Computed values

Compound; Case; Functional; Remark; per-cell infrared absorption intensity for light polarized normal to the surface [km/mol]
α-cristobalite SiO2(101) with 4.9 single silanols per nm²; "band of the Si-O stretch of OH bonded to Si (mixed with the motion of the slab's own bonds; bend of OH bonded to Si; the higher in wavenumber of 2 such; 2 modes per cell) at the reacting site after the step O-MoCl4* + N2H4 → O-MoCl3(NHNH2)* + HCl (earlier: MoCl5 binds at O-H and loses Cl as HCl), 1.6 nm² cell"; rev-vdW-DF2; "not checked against measurements; the product may have lower forms"; 270